Calculated properties

## hexagonal Nb4AuZnC2 (P-6m2), neutral native C interstitial, 32-atom host supercell
HSE results
density of states N(E) averaged over approximately E_F ± 0.4 eV: 0.340 states/eV per atom

## SrCaSn (F-43m), (110) surface, 8.2 Å film
SCAN results
EA: 3.10 eV

## hexagonal Nb2V3Al (P6_3/mmc)
r²SCAN results
theoretical band gap: 0.00 eV

## La3Ta2N6 (I4/mmm), (101) surface, 11.9 Å film
optB88-vdW results
E_vac − E_F: 2.86 eV

## trigonal Cs3F2Cl(10-10) surface (P-3m1), film thickness 11.4 Å
PET-MAD-S 1.6 (machine-learned potential) results
surface energy per unit area: 0.37 J m⁻²

## ZnV2O4 (I41/amd), Cd substituting for V, 1 in 8
r²SCAN results
remark: not the ground state
lattice constant a: 6.019 Å
c lattice constant: 8.340 Å
average bond length at the dopant site (6 nearest neighbors): 2.246 Å

## orthorhombic WVS4 (Pmma), two-dimensional structure, 2-layer
DFT-LDA results
density of states N(E) averaged over approximately E_F ± 0.2 eV: 0.504 states/eV per atom

## Hf4SSe3Te4 (Pm)
rVV10 results
density of states N(E) averaged over approximately E_F ± 0.4 eV: 0.193 states/eV per atom

## Sc6SiSe3S2 (C2/m), (010) surface, 16.8 Å film
HSE results
E_vac − E_F: 2.72 eV

## monoclinic GaAlBAs3 (Cm)
PET-OMAD-S (machine-learned potential) results
remark: without LO-TO splitting
highest Γ-point phonon frequency: 599 cm-1

## Cs3PS3 (R3m)
HSE results
lattice constant a: 11.15 Å
c lattice constant: 6.928 Å

## Rb2K2Ag2AsP (Pm)
GAM results
remark: doubtful: it includes the strain energy of another functional's geometry
ΔH_mix relative to RbKAgP (P21/m) and RbKAgAs (P21/m): 1.542 meV/atom